Calculated properties

CdPtZr6 (Pm-3); r²SCAN; atomic volume 21.1 Å³ per atom